Simulation summary

crystal & symmetry & theory & formation energy [eV per atom] \\
\hline
Ba$_{3}$Bi$_{2}$TeO$_{9}$ & P$\bar{3}$c1, No. 165 & HSE06+D3 & -2.05 \\